transition-state theory on ωB97M-V//r2SCAN+rVV10 gives methanethiol adsorbed on SiOCH model surface of methylated a-SiO₂ (2.8 Si-CH₃/nm², 1.4 OH/nm²) (surface cell area 1.45 nm²) (remark: not checked against measurements; one patch of a glass that a learned potential made; the slab may have a lower form) an Arrhenius activation energy of molecular desorption at 250 °C of 0.43 eV, a log10 of the molecular desorption rate constant in s⁻¹ at 150 °C of 10.4, a log10 of the molecular desorption rate constant in s⁻¹ at 250 °C of 11.4, a log10 of the molecular desorption rate constant in s⁻¹ at 350 °C of 12.1 and a log10 of the molecular desorption rate constant in s⁻¹ at 450 °C of 12.5.